[rev-vdW-DF2] H2O2 adsorbed on bare Ni(111), coverage 1.20 per nm², intact (remark: at best metastable, as a reacted form is lower in r2SCAN+rVV10): min. d(O–Ni), adsorbate O to surface Ni = 2.06 Å
[rev-vdW-DF2] CH3CH(CH3)OH(ads) → CH3CH(CH3)O(ads) + H(ads) on Mo(110) at a PhEt precoverage of 1.7 nm⁻², 1.75 nm² cell, PhEt: ethylbenzene (remark: the search may have missed a lower arrangement of the layer): stretched O-H bond length in the TS geometry (bond breaking) = 1.19 Å, abs(ν_imag) at the TS, rigid slab = 1139 1/cm, net adsorbate charge at the transition state from Bader analysis = -0.40 e, zero-point vibrational energy correction to the forward reaction barrier = -0.17 eV